Calculated properties

Calculations on Au3 Ga7 In1 (R-3c, #167) with r²SCAN yield an orbital-resolved DOS at EF for Au 5d (eV⁻¹ per Au atom) of 0.075, an orbital-resolved DOS at EF for In 5s (eV⁻¹ per In atom) of 0.19, an orbital-resolved DOS at EF for In 5p (eV⁻¹ per In atom) of 0.31, an orbital-resolved DOS at EF for Ga 4s (eV⁻¹ per Ga atom) of 0.092 and an orbital-resolved DOS at EF for Ga 4p (eV⁻¹ per Ga atom) of 0.35.
Calculations on Ba3 Pd8 Pt1 (R-3m, #166) with r²SCAN yield an orbital-resolved DOS at EF for Ba 5d (eV⁻¹ per Ba atom) of 0.14, an orbital-resolved DOS at EF for Pd 4d (eV⁻¹ per Pd atom) of 0.96 and an orbital-resolved DOS at EF for Pt 5d (eV⁻¹ per Pt atom) of 1.03.
Calculations on Cu1 Fe1 P1 (P4/nmm, #129) with r²SCAN yield an orbital-resolved DOS at EF for Fe 3d (eV⁻¹ per Fe atom) of 0.40, an orbital-resolved DOS at EF for Cu 3d (eV⁻¹ per Cu atom) of 0.047 and an orbital-resolved DOS at EF for P 3p (eV⁻¹ per P atom) of 0.085.
With r²SCAN, we obtain for Au1 Ni4 Zn3 (Pmma, #51) an orbital-resolved DOS at EF for Ni 3d (eV⁻¹ per Ni atom) of 0.59, an orbital-resolved DOS at EF for Au 5d (eV⁻¹ per Au atom) of 0.15 and an orbital-resolved DOS at EF for Zn 3d (eV⁻¹ per Zn atom) of 0.010.
With r2SCAN+rVV10, we obtain for Se1 Si1 Ta1 (P4/nmm, #129) an orbital-resolved DOS at EF for Ta 5d (eV⁻¹ per Ta atom) of 0.83, an orbital-resolved DOS at EF for Si 3p (eV⁻¹ per Si atom) of 0.065 and an orbital-resolved DOS at EF for Se 4p (eV⁻¹ per Se atom) of 0.11.
Calculations on Ga2 La5 Rh3 (I213, #199) with r²SCAN yield an orbital-resolved DOS at EF for La 5d (eV⁻¹ per La atom) of 1.15, an orbital-resolved DOS at EF for La 4f (eV⁻¹ per La atom) of 0.14, an orbital-resolved DOS at EF for Rh 4d (eV⁻¹ per Rh atom) of 0.43, an orbital-resolved DOS at EF for Ga 4s (eV⁻¹ per Ga atom) of 0.042 and an orbital-resolved DOS at EF for Ga 4p (eV⁻¹ per Ga atom) of 0.80.
With r²SCAN, we obtain for Sc3 Ti1 Zn4 (P4/mmm, #123) an orbital-resolved DOS at EF for Sc 3d (eV⁻¹ per Sc atom) of 1.04, an orbital-resolved DOS at EF for Ti 3d (eV⁻¹ per Ti atom) of 0.67 and an orbital-resolved DOS at EF for Zn 3d (eV⁻¹ per Zn atom) of 0.015.
With r²SCAN, we obtain for Au1 In2 Mg5 (Pbam, #55) an orbital-resolved DOS at EF for Au 5d (eV⁻¹ per Au atom) of 0.051, an orbital-resolved DOS at EF for In 5s (eV⁻¹ per In atom) of 0.085 and an orbital-resolved DOS at EF for In 5p (eV⁻¹ per In atom) of 0.64.
With r²SCAN, we obtain for Ba2 Bi1 Ga3 Pt4 (P-4m2, #115) an orbital-resolved DOS at EF for Ba 5d (eV⁻¹ per Ba atom) of 0.34, an orbital-resolved DOS at EF for Pt 5d (eV⁻¹ per Pt atom) of 0.25, an orbital-resolved DOS at EF for Ga 4s (eV⁻¹ per Ga atom) of 0.085, an orbital-resolved DOS at EF for Ga 4p (eV⁻¹ per Ga atom) of 0.39, an orbital-resolved DOS at EF for Bi 6s (eV⁻¹ per Bi atom) of 0.028 and an orbital-resolved DOS at EF for Bi 6p (eV⁻¹ per Bi atom) of 0.46.
Calculations on SrCaAu2P2 (P-3m1) with r²SCAN yield an orbital-resolved DOS at EF for Sr 4d (eV⁻¹ per Sr atom) of 0.074, an orbital-resolved DOS at EF for Ca 3d (eV⁻¹ per Ca atom) of 0.039, an orbital-resolved DOS at EF for Au 5d (eV⁻¹ per Au atom) of 0.011 and an orbital-resolved DOS at EF for P 3p (eV⁻¹ per P atom) of 0.034.
With r²SCAN, we obtain for Ti1 Y1 Zr1 (Pmmn, #59) an orbital-resolved DOS at EF for Y 4d (eV⁻¹ per Y atom) of 0.23, an orbital-resolved DOS at EF for Zr 4d (eV⁻¹ per Zr atom) of 0.35 and an orbital-resolved DOS at EF for Ti 3d (eV⁻¹ per Ti atom) of 0.31.
With r²SCAN, we obtain for Al1 Ga4 Zn7 (P-3m1, #164) an orbital-resolved DOS at EF for Zn 3d (eV⁻¹ per Zn atom) of 0.009, an orbital-resolved DOS at EF for Ga 4s (eV⁻¹ per Ga atom) of 0.098, an orbital-resolved DOS at EF for Ga 4p (eV⁻¹ per Ga atom) of 0.26 and an orbital-resolved DOS at EF for Al 3p (eV⁻¹ per Al atom) of 0.25.
Calculations on Ag1 Cu1 Mg3 Pd1 Y3 (P-6, #174) with r²SCAN yield an orbital-resolved DOS at EF for Y 4d (eV⁻¹ per Y atom) of 1.35, an orbital-resolved DOS at EF for Pd 4d (eV⁻¹ per Pd atom) of 0.12, an orbital-resolved DOS at EF for Cu 3d (eV⁻¹ per Cu atom) of 0.090 and an orbital-resolved DOS at EF for Ag 4d (eV⁻¹ per Ag atom) of 0.051.
Calculations on tetragonal LaC2 (I4/mmm, #139) with r²SCAN yield an orbital-resolved DOS at EF for La 5d (eV⁻¹ per La atom) of 0.53, an orbital-resolved DOS at EF for La 4f (eV⁻¹ per La atom) of 0.11 and an orbital-resolved DOS at EF for C 2p (eV⁻¹ per C atom) of 0.16.
Calculations on Ba6Au2Al (Immm) with r²SCAN yield an orbital-resolved DOS at EF for Ba 5d (eV⁻¹ per Ba atom) of 0.77, an orbital-resolved DOS at EF for Au 5d (eV⁻¹ per Au atom) of 0.032 and an orbital-resolved DOS at EF for Al 3p (eV⁻¹ per Al atom) of 0.85.
Calculations on Nb1 Ta4 Ti5 (C2/m, #12) with r²SCAN yield an orbital-resolved DOS at EF for Ti 3d (eV⁻¹ per Ti atom) of 1.38, an orbital-resolved DOS at EF for Ta 5d (eV⁻¹ per Ta atom) of 1.00 and an orbital-resolved DOS at EF for Nb 4d (eV⁻¹ per Nb atom) of 1.05.
Calculations on Al1 Au4 Ti3 (I4/mmm, #139) with r²SCAN yield an orbital-resolved DOS at EF for Ti 3d (eV⁻¹ per Ti atom) of 0.81, an orbital-resolved DOS at EF for Au 5d (eV⁻¹ per Au atom) of 0.085 and an orbital-resolved DOS at EF for Al 3p (eV⁻¹ per Al atom) of 0.20.
With r²SCAN, we obtain for Au6 Sr2 Zn3 (R-3c, #167) an orbital-resolved DOS at EF for Sr 4d (eV⁻¹ per Sr atom) of 0.41, an orbital-resolved DOS at EF for Au 5d (eV⁻¹ per Au atom) of 0.052 and an orbital-resolved DOS at EF for Zn 3d (eV⁻¹ per Zn atom) of 0.007.
With r²SCAN, we obtain for Ga1 Mn1 Pt5 (P4/mmm, #123) an orbital-resolved DOS at EF for Mn 3d (eV⁻¹ per Mn atom) of 0.31, an orbital-resolved DOS at EF for Pt 5d (eV⁻¹ per Pt atom) of 0.72, an orbital-resolved DOS at EF for Ga 4s (eV⁻¹ per Ga atom) of 0.051 and an orbital-resolved DOS at EF for Ga 4p (eV⁻¹ per Ga atom) of 0.25.
With r²SCAN, we obtain for Ga1 In2 Ti5 (I4/mmm, #139) an orbital-resolved DOS at EF for Ti 3d (eV⁻¹ per Ti atom) of 0.99, an orbital-resolved DOS at EF for In 5s (eV⁻¹ per In atom) of 0.032, an orbital-resolved DOS at EF for In 5p (eV⁻¹ per In atom) of 0.26, an orbital-resolved DOS at EF for Ga 4s (eV⁻¹ per Ga atom) of 0.004 and an orbital-resolved DOS at EF for Ga 4p (eV⁻¹ per Ga atom) of 0.16.
With r²SCAN, we obtain for BaCuP (P-6m2) an orbital-resolved DOS at EF for Ba 5d (eV⁻¹ per Ba atom) of 0.13, an orbital-resolved DOS at EF for Cu 3d (eV⁻¹ per Cu atom) of 0.015 and an orbital-resolved DOS at EF for P 3p (eV⁻¹ per P atom) of 0.042.
Calculations on La2 Sn1 (Pnma, #62) with r²SCAN yield an orbital-resolved DOS at EF for La 5d (eV⁻¹ per La atom) of 0.84, an orbital-resolved DOS at EF for La 4f (eV⁻¹ per La atom) of 0.073, an orbital-resolved DOS at EF for Sn 5s (eV⁻¹ per Sn atom) of 0.011 and an orbital-resolved DOS at EF for Sn 5p (eV⁻¹ per Sn atom) of 0.22.
Calculations on Ga6 In1 (P4/nbm, #125) with r²SCAN yield an orbital-resolved DOS at EF for In 5s (eV⁻¹ per In atom) of 0.23, an orbital-resolved DOS at EF for In 5p (eV⁻¹ per In atom) of 0.16, an orbital-resolved DOS at EF for Ga 4s (eV⁻¹ per Ga atom) of 0.080 and an orbital-resolved DOS at EF for Ga 4p (eV⁻¹ per Ga atom) of 0.35.
With r²SCAN, we obtain for Ag3 Mg4 Pt1 (P4/mmm, #123) an orbital-resolved DOS at EF for Pt 5d (eV⁻¹ per Pt atom) of 0.19 and an orbital-resolved DOS at EF for Ag 4d (eV⁻¹ per Ag atom) of 0.028.